Formula  Space group  System  Theory  Remark  Lowest optical phonon frequency at Γ (imaginary shown as negative) [cm^-1]
C2H6O6  P21/c  -  r2SCAN+D3(BJ)  -  67.01
Be4ZnTe5  No. 119  -  PET-OMat-S+D3(BJ) (machine-learned potential)  -  51.39
BaCaRuInO6  No. 216  -  SevenNet-l3i5 (machine-learned potential)  not the ground state  -197.1
Hf5S4  I4/m  -  PET-OMat-S (machine-learned potential)  -  90.19
V2Al  I4/mmm  -  r2SCAN  -  275.6
C46H26Br6N8O12  P-1  at 1.5 GPa  r2SCAN+D3(BJ)  -  11.31
Pt5Ag  No. 189  -  optB88-vdW  -  30.39
Sr2MgNbO6  C2/m  -  MACE-MPA-0 (machine-learned potential)  -  49.25